DFT results

B$_{2}$Al$_{5}$P$_{2}$As$_{5}$ (R3m); GFN1-xTB (tight binding); second-order elastic constant C$_{44}$ 12.61 GPa; Poisson's ratio from the Hill-averaged bulk and shear moduli 0.373; empirical Vickers hardness estimate 3.577 GPa; longitudinal sound speed in the polycrystalline material 5.635 km s⁻¹; isotropic aggregate V$_{S}$ 2.537 km s⁻¹; θ$_{D}$ from the mean sound velocity 318.6 K
ScYLu2O6 (R32); PW91; cell volume per atom 13.9 A^3/atom
TlBiTe$_{2}$ (R$\bar{3}$m); PW91; cell volume per atom 36.2 A^3/atom
NaInSe2 (R-3m), +2.4% uniaxial strain along [1-100], other dimensions held; DFT (PBEsol); calculated minimum vertical band gap 1.100 eV